We ran PBE on CuCr4VS8 [F-43m] (-1.5% biaxial strain in the (001) plane) (remark: not the ground state) and found that its D_calc is 3.949 g/cm^3, its average nearest-neighbor distance is 2.312 Å, its shortest Cr–X distance (X in the first shell) is 2.359 Å, its longest Cr–X distance (X = first-shell neighbor) is 2.446 Å and its ε⊥ (normal to the (001) plane) is 1.513 %.
When Pb5S2Se3 [R-3m] is calculated with PBE, the D_calc is 7.705 g/cm^3, the average nearest-neighbor distance is 3.057 Å, the cell length a is 4.335 Å, the c-axis length is 53.12 Å and the mean bond length between the Pb site and its 6 nearest neighbours is 3.066 Å.
When Bi2S3 (bismuthinite, Pnma) is measured, the density is 6.81 g/cm³ (mineral, from specific gravity). We ran PBE+D3(BJ) on bismuth sulfide (Bi2S3) [C2/m] and found that its D_calc is 6.560 g/cm^3, its average nearest-neighbor distance is 2.680 Å, its cell length a is 14.35 Å, its lattice parameter b is 3.971 Å, its c-axis length is 9.187 Å and its lattice parameter β (conventional cell) is 95.84 °.
When unstrained PbSe (clausthalite, Fm-3m) is measured, the density is 8.1 g/cm³ (288 K). When rock-salt lead selenide [Fm-3m] (+3% uniaxial strain along [110]) is calculated with rev-vdW-DF2, the D_calc is 8.012 g/cm^3, the average nearest-neighbor distance is 3.081 Å, the shortest Pb–X distance (X in the first shell) is 3.081 Å, the longest Pb–X distance (X = first-shell neighbor) is 3.104 Å and the average lateral strain is -0.950 %.
When pyrite-type zinc diselenide [Pa-3] (-2% uniaxial strain along [110]) is calculated with PBEsol, the D_calc is 6.146 g/cm^3, the average nearest-neighbor distance is 2.450 Å, the shortest Zn–X distance (X in the first shell) is 2.591 Å, the longest Zn–X distance (X = first-shell neighbor) is 2.648 Å and the average lateral strain is 0.612 %.
Measurements on La2CuO4 (I4/mmm) find a = 3.81, c = 13.18 Å (tetragonal). Measurements on La2CuO4 (Cmce) find a density of 7.03 g/cm³ (single crystal, annealed in N2). When T′-lanthanum cuprate is calculated with PBEsol, the D_calc is 6.867 g/cm^3, the average nearest-neighbor distance is 2.194 Å, the cell length a is 3.962 Å, the c-axis length is 12.49 Å and the mean bond length between the La site and its 4 nearest neighbours is 2.354 Å.
We ran r2SCAN on In5SbAs4 [R3m] and found that its D_calc is 5.547 g/cm^3, its average nearest-neighbor distance is 2.660 Å, its cell length a is 4.383 Å, its c-axis length is 53.75 Å and its mean bond length between the Sb site and its 4 nearest neighbours is 2.777 Å.
We ran rev-vdW-DF2 on Sc2Ge2Se5 [P-3m1] and found that its D_calc is 4.955 g/cm^3, its average nearest-neighbor distance is 2.718 Å, its cell length a is 3.913 Å, its c-axis length is 15.92 Å and its first-shell ⟨d⟩ at the Se site is 2.772 Å.